When the gas-phase reaction Y(Me-amd)3 + H2O → Y(OH)(Me-amd)2 + HMe-amd (Me-amd: N,N'-dimethylacetamidinato) is calculated with transition-state theory on r²SCAN-D4//PBE0-D3(BJ) (remark: not checked against measurements; the saddle lies below the separated products; the reactants first form a complex; the barrier from the reactants' complex may be much higher), the log10 of the rate per molecule in s⁻¹ under 100 Pa of the co-reactant (400 °C) is 6.7.

We ran transition-state theory on r²SCAN-D4//PBE0-D3(BJ) on the gas-phase reaction Ge2H6 + NH3 → GeH2(GeH3)(NH2) + H2 (remark: not checked against measurements; the barrier from the reactants' complex may be much higher) and found that its log10 of the rate per molecule in s⁻¹ under 100 Pa of the co-reactant (200 °C) is -17.7, its log10 of the rate per molecule in s⁻¹ under 100 Pa of the co-reactant (300 °C) is -14.0 and its log10 of the rate per molecule in s⁻¹ under 100 Pa of the co-reactant (400 °C) is -11.4.

We ran transition-state theory on ωB97M(2)//PBE0-D3(BJ) on the gas-phase reaction Mo(NtBu)2(StBu)2 + NH3 → Mo(NtBu)2(NH2)(StBu) + tBuSH (remark: not checked against measurements; the barrier from the reactants' complex may be much higher) and found that its log10 of the rate per molecule in s⁻¹ under 100 Pa of the co-reactant (200 °C) is -7.9, its log10 of the rate per molecule in s⁻¹ under 100 Pa of the co-reactant (300 °C) is -6.1 and its log10 of the rate per molecule in s⁻¹ under 100 Pa of the co-reactant (400 °C) is -4.8.

We ran transition-state theory on r²SCAN-D4//PBE0-D3(BJ) on the gas-phase reaction Sn(tBu)(NMe2)3 + HF → SnF(NMe2)3 + isobutane (remark: not checked against measurements; the barrier from the reactants' complex may be much higher) and found that its log10 of the rate per molecule in s⁻¹ under 100 Pa of the co-reactant (200 °C) is -6.4, its log10 of the rate per molecule in s⁻¹ under 100 Pa of the co-reactant (300 °C) is -4.9 and its log10 of the rate per molecule in s⁻¹ under 100 Pa of the co-reactant (400 °C) is -3.8.

When the gas-phase reaction BMe3 + H2O → BMe2(OH) + CH4 is calculated with transition-state theory on r²SCAN-D4//PBE0-D3(BJ) (remark: not checked against measurements; the barrier from the reactants' complex may be much higher), the log10 of the rate per molecule in s⁻¹ under 100 Pa of the co-reactant (200 °C) is -6.3, the log10 of the rate per molecule in s⁻¹ under 100 Pa of the co-reactant (300 °C) is -4.8 and the log10 of the rate per molecule in s⁻¹ under 100 Pa of the co-reactant (400 °C) is -3.7.

When the gas-phase reaction Mo(NtBu)2(NMe2)2 + HF → Mo(NtBu)2F(NMe2) + HNMe2 is calculated with transition-state theory on PBE0-D3(BJ) (remark: not checked against measurements; the reactants first form a complex; the barrier from the reactants' complex may be much higher), the log10 of the rate per molecule in s⁻¹ under 100 Pa of the co-reactant (200 °C) is 4.8, the log10 of the rate per molecule in s⁻¹ under 100 Pa of the co-reactant (300 °C) is 4.4 and the log10 of the rate per molecule in s⁻¹ under 100 Pa of the co-reactant (400 °C) is 4.1.

When the gas-phase reaction TiMe4 + HF → TiMe3F + CH4 is calculated with transition-state theory on CCSD(T)//PBE0-D3(BJ) (remark: not checked against measurements; the reactants first form a complex; the barrier from the reactants' complex may be much higher), the log10 of the rate per molecule in s⁻¹ under 100 Pa of the co-reactant (200 °C) is 3.6, the log10 of the rate per molecule in s⁻¹ under 100 Pa of the co-reactant (300 °C) is 3.5 and the log10 of the rate per molecule in s⁻¹ under 100 Pa of the co-reactant (400 °C) is 3.5.

We ran transition-state theory on r²SCAN-D4//PBE0-D3(BJ) on the gas-phase reaction WCl4 + SiH4 → WHCl3 + SiH3Cl (remark: not checked against measurements; oxidative addition wasn't searched) and found that its log10 of the rate per molecule in s⁻¹ under 100 Pa of the co-reactant (200 °C) is -4.6, its log10 of the rate per molecule in s⁻¹ under 100 Pa of the co-reactant (300 °C) is -3.2 and its log10 of the rate per molecule in s⁻¹ under 100 Pa of the co-reactant (400 °C) is -2.2.

When the gas-phase reaction SiH2Me2 + NH3 → SiHMe2(NH2) + H2 is calculated with transition-state theory on ωB97M-V//PBE0-D3(BJ) (remark: not checked against measurements; the barrier from the reactants' complex may be much higher), the log10 of the rate per molecule in s⁻¹ under 100 Pa of the co-reactant (200 °C) is -15.8, the log10 of the rate per molecule in s⁻¹ under 100 Pa of the co-reactant (300 °C) is -12.6 and the log10 of the rate per molecule in s⁻¹ under 100 Pa of the co-reactant (400 °C) is -10.3.

We ran transition-state theory on PBE0-D3(BJ) on the gas-phase reaction SnCl4 + NH3 → SnCl3(NH2) + HCl (remark: not checked against measurements; the saddle lies below the separated products; the barrier from the reactants' complex may be much higher) and found that its log10 of the rate per molecule in s⁻¹ under 100 Pa of the co-reactant (200 °C) is -2.6, its log10 of the rate per molecule in s⁻¹ under 100 Pa of the co-reactant (300 °C) is -1.6 and its log10 of the rate per molecule in s⁻¹ under 100 Pa of the co-reactant (400 °C) is -0.9.

We ran transition-state theory on CCSD(T)//PBE0-D3(BJ) on the gas-phase reaction VH4 + NH3 → VH3(NH2) + H2 (remark: not checked against measurements; a large T1 diagnostic; the reactants first form a complex; the barrier from the reactants' complex may be much higher; at the collision or kT/h limit) and found that its log10 of the rate per molecule in s⁻¹ under 100 Pa of the co-reactant (300 °C) is 7.0 and its log10 of the rate per molecule in s⁻¹ under 100 Pa of the co-reactant (400 °C) is 6.9.

We ran transition-state theory on ωB97M-V//PBE0-D3(BJ) on the gas-phase reaction Sn(OEt)4 + H2O → Sn(OH)(OEt)3 + EtOH (remark: not checked against measurements; the saddle lies below the separated products; the reactants first form a complex; the barrier from the reactants' complex may be much higher) and found that its log10 of the rate per molecule in s⁻¹ under 100 Pa of the co-reactant (200 °C) is 2.9, its log10 of the rate per molecule in s⁻¹ under 100 Pa of the co-reactant (300 °C) is 2.8 and its log10 of the rate per molecule in s⁻¹ under 100 Pa of the co-reactant (400 °C) is 2.7.